Computed values

| Formula | Space group | Case | Theory | Remark | Result | measured |
|---|---|---|---|---|---|---|
| AlGaPSb | P2/m | neutral P-on-Sb antisite defect (P_Sb), 32-atom simulation cell | B1WC | doubtful | computed largest energy gap near the Fermi level 0.343 eV; computed gap between the highest occupied and lowest unoccupied levels 0.343 eV | - |
| copper zinc tin selenide | I-42m | - | HISS | doubtful | computed largest energy gap near the Fermi level 1.019 eV | Cu2ZnSnSe4 (kesterite, I-4): band gap = 1.05 eV (300 K, direct) |
| indium aluminum sulfide InAlS3 | - | substitutional P on the S site (P_S) (site 1 of 3) in a sheet, substitution level 1/24 | HISS | - | computed largest energy gap near the Fermi level 2.314 eV; computed gap between the highest occupied and lowest unoccupied levels 2.314 eV; total spin magnetic moment of the cell 1 μB; maximum spin magnetic moment on a single atom 0.502 μB | - |
| akimotoite (MgSiO3) | R-3 | - | B1WC | - | computed largest energy gap near the Fermi level 7.834 eV; computed gap between the highest occupied and lowest unoccupied levels 7.834 eV | MgSiO3 (enstatite, Pbca): band gap = 8.8 eV (300 K, normal-incidence specular reflectance) |
| potassium pentavanadate | P31m | substitutional S on the O site (S_O) (site 1 of 4), substitution level 1/28 | HSE06 | - | computed largest energy gap near the Fermi level 2.825 eV; computed gap between the highest occupied and lowest unoccupied levels 2.825 eV | - |
| MoW3Se6Te2 | Imm2 | neutral Mo-on-W antisite defect (Mo_W) (next to 6 Se), 24-atom simulation cell | LDA | - | computed largest energy gap near the Fermi level 0.819 eV; computed gap between the highest occupied and lowest unoccupied levels 0.819 eV | - |
| Zn6S2Se3Te | P-4m2 | neutral Te-on-Se antisite (site 1 of 2), 24-atom cell | r2SCAN+D4+SOC | - | computed largest energy gap near the Fermi level 1.392 eV; computed gap between the highest occupied and lowest unoccupied levels 1.392 eV | - |
| ZnMgSSe | Cm | - | HSE06 | - | computed largest energy gap near the Fermi level 3.141 eV; computed gap between the highest occupied and lowest unoccupied levels 3.141 eV | - |